DFT results

NbFe₄Rh (F4̄3m), spins parallel by WC -> total magnetic moment per atom 1.3 μB/atom
Hf₂Pt₂Co₂ZnGa (P4̄m2), at 4.5 GPa by DFT (PBEsol) -> total magnetic moment per atom 0.3 μB/atom
Mn₂NiMoO₆ (R3), at 8 GPa by AM05 -> total magnetic moment per atom 0.8 μB/atom
Rh7Co (I4/mmm) by r2SCAN meta-GGA -> total magnetic moment per atom 0.0 μB/atom